According to r2SCAN molecular dynamics, one impact of a neutral 25 eV Ar atom on Si(100)-(2×1), with one H on each dimer atom, after adding 2.5 HCl per nm² (incident along the normal, on a line that passes 0.89 Å from H 0.8 Å below the top and 0.40 Å from Si 2.1 Å below the top, slab at 0 K, depths below the host's highest atom, negative above it) (remark: one trajectory, not a mean) has an E$_k$(projectile) at t = 1.2 fs of 25.01 eV, an E$_k$(projectile) at t = 7.1 fs of 24.89 eV, an E$_k$(projectile) at t = 13.1 fs of 24.03 eV, an E$_k$(projectile) at t = 19 fs of 21.55 eV, an E$_k$(projectile) at t = 25.6 fs of 17.37 eV and an E$_k$(projectile) at t = 31.2 fs of 9.04 eV.